* diamond cubic silicon, complex formed by a substitutional Zn impurity and an interstitial Fe atom (Zn(Si)–Fe(i)), charge -1, spin 3/2, about C3v symmetry, nucleus: Si with 4 Si at 2.34 to 2.39 Å and 1 Fe at 2.46 Å, 2.46 Å from the atom with the most spin, mean of 3 alike: DD-PBE0 on HSE06 geometries (remark: the isotropic part lacks core polarization) isotropic ²⁹Si hyperfine coupling a -0.35 MHz, axial ²⁹Si hyperfine coupling b (A∥ = a + 2b) 1.32 MHz
* bare C54-TiSi2(001), reaction Hf(NMe2)4 → Hf(NMe2)3* + NMe2* (Hf(NMe2)4 = tetrakis(dimethylamido)hafnium) at a full inhibitor layer of (dimethylamino)trimethylsilane (bound by SiMe3(NMe2) → SiC3H9* + C2H6N*; 1.3 per nm²), less one molecule per cell,, 1.57 nm² cell: optB88-vdW//r²SCAN+rVV10 (remark: not checked against measurements; the slab has a lower form) transition-state energy (relative to the separated reactants) -2.69 eV, activation barrier (from the adsorbed state) 0.14 eV, shift of the transition-state energy by the inhibitor (inhibited less uninhibited surface, each at its best site) 0.02 eV, reaction energy (from the separated reactants to the adsorbed products) -3.00 eV